Calculated properties

compound; space group; case; functional; remark; result
OH-terminated amorphous HfO2 (6.7 OH nm⁻²); -; band of the Si-O stretch of O bonded to Hf and Si (one mode per cell) at the reacting site after the step O-H* + SiMe3(NMe2) → O-SiMe3* + HNMe2, 1.2 nm² cell; DFT-PBEsol; "not checked against measurements; one small patch, and a learned potential made the glass; the product may have lower forms"; IR intensity per cell from the dynamic dipole normal to the surface 300 km/mol
α-quartz SiO2; P3_221; defect pair of S substituting for O and the Cu interstitial, charge 0, spin 1/2, about C1 symmetry, nucleus: S with 2 Si at 2.04 to 2.42 Å and 1 Cu at 2.22 Å, part of the defect, 2.22 Å from the atom with the most spin; DD-PBE0 on HSE06 geometries; this charge is never the stable one; "CQ(³³S) 15.5 MHz; Voronoi spin population of the atom 0.232 electrons"